Calculations on L10 NiZn (P4/mmm) (wavelength: 633, thickness: 10) with DFT-r2SCAN yield a CIE 1976 a,b chroma of 17, a flat-surface absorptance averaged over the solar spectrum of 39 %, a light transmittance τv of a layer of thickness 10 nm under daylight illumination of 38 %, a bandwidth of hyperbolic dispersion of 0.00 eV, an absolute reflectance anisotropy between polarizations at 633 nm of 9 points and a ⟨σ_abs⟩/V over the 400–700 nm band for a small sphere in H₂O of 24.1 μm² per μm³.
With DFT-r2SCAN, we obtain for KSr2Cu2I2 (P-6m2) (wavelength: 633, thickness: 10) a CIE 1976 a,b chroma of 23, a flat-surface absorptance averaged over the solar spectrum of 63 %, a visible light transmittance of a 10 nm thick film of 64 % and a bandwidth of hyperbolic dispersion of 0.65 eV.
With DFT-PBEsol, we obtain for Mo2IrB2 (P4/mbm, tetragonal) (wavelength: 633, thickness: 10) a CIE 1976 a,b chroma of 2, a flat-surface absorptance averaged over the solar spectrum of 41 %, a light transmittance τv of a layer of thickness 10 nm under daylight illumination of 14 %, a bandwidth of hyperbolic dispersion of 0.00 eV, an absolute reflectance anisotropy between polarizations at 633 nm of 13 points and a ⟨σ_abs⟩/V over the 400–700 nm band for a small sphere in H₂O of 7.8 μm² per μm³.
Calculations on ZnAl3 (Pm-3m, cubic) (wavelength: 200, thickness: 10) with DFT-r2SCAN yield a CIE 1976 a,b chroma of 2, a flat-surface absorptance averaged over the solar spectrum of 11 %, a visible light transmittance of a 10 nm thick film of 7 % and a bandwidth of hyperbolic dispersion of 0.00 eV.
Calculations on hexagonal Laves phase CaMg2 (wavelength: 250, thickness: 10) with DFT-PBE yield a CIE 1976 a,b chroma of 5, a flat-surface absorptance averaged over the solar spectrum of 20 %, a visible light transmittance of a 10 nm thick film of 45 % and a bandwidth of hyperbolic dispersion of 0.00 eV.
Calculations on LaIr2Si2 (I4/mmm) (wavelength: 633, thickness: 10) with DFT-PBEsol yield a CIE 1976 a,b chroma of 3, a flat-surface absorptance averaged over the solar spectrum of 49 %, a light transmittance τv of a layer of thickness 10 nm under daylight illumination of 28 %, a bandwidth of hyperbolic dispersion of 0.00 eV and an absolute reflectance anisotropy between polarizations at 633 nm of 9 points.
Calculations on PdPb (P63/mmc, hexagonal) (wavelength: 633, thickness: 10) with DFT-PBEsol yield a CIE 1976 a,b chroma of 11, a flat-surface absorptance averaged over the solar spectrum of 26 %, a visible light transmittance of a 10 nm thick film of 35 % and a bandwidth of hyperbolic dispersion of 0.00 eV.
Calculations on Y2PtAg (Fm-3m, cubic) (wavelength: 633, thickness: 10) with DFT-PBEsol yield a CIE 1976 a,b chroma of 10, a flat-surface absorptance averaged over the solar spectrum of 40 %, a visible light transmittance of a 10 nm thick film of 55 % and a bandwidth of hyperbolic dispersion of 0.00 eV.